[DFT (r2SCAN)] MgO4RhZn(110) slab [No. 74], top layer Zn, then MgRhO4: E_vac − EF = 4.60 eV